DFT results

When a gain peak (mostly the bend of NH bonded to two Si) in the infrared difference spectrum (after less before, reacting groups only, field normal to the surface, 20 cm-1 line width) of the step Mo(CO)6 → Mo(CO)5* + CO on β-Si3N4(0001) with 6.0 NH2/nm² and 6.0 NH/nm² (supercell cross-section 1.5 nm²) is calculated with r2SCAN+rVV10 (remark: not checked against measurements; the product may have lower forms), the IR intensity gained per cell (single-line equivalent at equal height) is 16 km/mol.
When a gain peak (mostly the O-H stretch of weakly hydrogen-bonded OH bonded to Si) in the infrared difference spectrum (after less before, reacting groups only, field normal to the surface, 20 cm-1 line width) of the step O-H* + Ir(MeCp)(chd) → O-Ir(chd)* + MeCpH (chd = 1,3-cyclohexadiene) on hydroxylated α-cristobalite SiO2(101) (single silanols, 4.9 OH/nm²) (supercell cross-section 1.6 nm²) is calculated with r2SCAN+rVV10 (remark: not checked against measurements; the product may have lower forms), the IR intensity gained per cell (single-line equivalent at equal height) is 2.7 km/mol.
We ran r2SCAN+rVV10 on a gain peak (mostly the O-H stretch of weakly hydrogen-bonded OH bonded to two Hf; the lower in wavenumber of 2 such) in the infrared difference spectrum (after less before, reacting groups only, field normal to the surface, 20 cm-1 line width) of the step O-H* + (O)2HfCl2* → (O)3HfCl* + HCl (earlier: HfCl4 binds at O-H and loses Cl as HCl, then the grafted group loses Cl as HCl to another O-H; one surface proton had also moved) on hydroxylated monoclinic HfO2(001) (bridging OH density 7.6 nm⁻²) (supercell cross-section 1.1 nm²) (remark: not checked against measurements; the product may have lower forms) and found that its IR intensity gained per cell (single-line equivalent at equal height) is 8.2 km/mol.
When a gain peak (mostly the N-H stretch of NH bonded to three Mo) in the infrared difference spectrum (after less before, reacting groups only, field normal to the surface, 20 cm-1 line width) of the step NH2* → NH* + H* (earlier: NH2 is adsorbed alone) on bare Mo(110) (1.1 nm² cell) is calculated with r2SCAN+rVV10 (remark: not checked against measurements; the product may have lower forms), the IR intensity gained per cell (single-line equivalent at equal height) is 20 km/mol.
We ran r2SCAN+rVV10 on a gain peak (mostly the umbrella of CH3 bonded to Si) in the infrared difference spectrum (after less before, reacting groups only, field normal to the surface, 20 cm-1 line width) of the step O-H* + SiMe3(NMe2) → O-SiMe3* + HNMe2 on hydroxylated hexagonal La2O3(0001) surface with 10.0 OH/nm² (supercell cross-section 1.2 nm²) (remark: not checked against measurements; one of several forms of this termination; the product may have lower forms) and found that its IR intensity gained per cell (single-line equivalent at equal height) is 18 km/mol.
When a gain peak (mostly the symmetric C-H stretch of CH3 bonded to C) in the infrared difference spectrum (after less before, reacting groups only, field normal to the surface, 20 cm-1 line width) of the step O-H* + ZnEt2 → O-ZnEt* + C2H6 on amorphous InGaZnO4 with 6.9 OH per nm² (1.2 nm² cell) is calculated with r2SCAN+rVV10 (remark: not checked against measurements; one small patch, and a learned potential made the glass; noisy force constants; the product may have lower forms), the IR intensity gained per cell (single-line equivalent at equal height) is 4.4 km/mol.
When a gain peak (mostly the antisymmetric C-H stretch of CH3 bonded to Si) in the infrared difference spectrum (after less before, reacting groups only, field normal to the surface, 20 cm-1 line width) of the step SiMe3(NMe2) → SiMe3* + NMe2* on clean Ag(111) (supercell cross-section 1.2 nm²) is calculated with r2SCAN+rVV10 (remark: not checked against measurements; the product may have lower forms), the IR intensity gained per cell (single-line equivalent at equal height) is 20 km/mol.
We ran r2SCAN+rVV10 on a gain peak (mostly the C-H stretch of CH3 bonded to N; the 4th highest in wavenumber of 4 such) in the infrared difference spectrum (after less before, reacting groups only, field normal to the surface, 20 cm-1 line width) of the step Ta(NMe2)5 → Ta(NMe2)4* + NMe2* on clean Ru(0001) (supercell cross-section 1.0 nm²) (remark: not checked against measurements; the product may have lower forms) and found that its IR intensity gained per cell (single-line equivalent at equal height) is 29 km/mol.
When a gain peak (mostly the antisymmetric P-H stretch of PH2 bonded to Si) in the infrared difference spectrum (after less before, reacting groups only, field normal to the surface, 20 cm-1 line width) of the step PH3(g) → PH2* + H* (at the two atoms of one dimer (bare Si and bare Si)) on clean Si0.25Ge0.75(001)-2×1 (2.5 nm² cell) is calculated with r2SCAN+rVV10 (remark: not checked against measurements; the product may have lower forms), the IR intensity gained per cell (single-line equivalent at equal height) is 2.9 km/mol.
We ran r2SCAN+rVV10 on a gain peak (mostly the Si-H stretch of SiH bonded to three Si) in the infrared difference spectrum (after less before, reacting groups only, field normal to the surface, 20 cm-1 line width) of the step SiH3Cl(g) → SiH2Cl* + H* (at neighbouring atoms of two dimers in one row (bare Si and bare Ge)) on pristine Si(001)(2×1) (supercell cross-section 2.4 nm²) (remark: not checked against measurements; the product may have lower forms) and found that its IR intensity gained per cell (single-line equivalent at equal height) is 12 km/mol.
When a gain peak (mostly the bend of OH bonded to three Al; the highest in wavenumber of 3 such) in the infrared difference spectrum (after less before, reacting groups only, field normal to the surface, 20 cm-1 line width) of the step O-H* + HfCl4 → O-HfCl3* + HCl on OH-terminated α-Al2O3(1-102) with 4.1 terminal OH nm⁻² and 4.1 bridging OH nm⁻² (supercell cross-section 1.2 nm²) is calculated with r2SCAN+rVV10 (remark: not checked against measurements; the product may have lower forms), the IR intensity gained per cell (single-line equivalent at equal height) is 17 km/mol.
We ran r2SCAN+rVV10 on a gain peak (mostly the antisymmetric C-H stretch of CH3 bonded to N; the higher in wavenumber of 2 such) in the infrared difference spectrum (after less before, reacting groups only, field normal to the surface, 20 cm-1 line width) of the step Ge-H* + SiMe3(NMe2) → Ge-NMe2* + SiHMe3 on H-passivated Ge(100)-2×1 surface made up of H–Ge–Ge–H dimers (supercell cross-section 1.3 nm²) (remark: not checked against measurements; the product may have lower forms) and found that its IR intensity gained per cell (single-line equivalent at equal height) is 2.8 km/mol.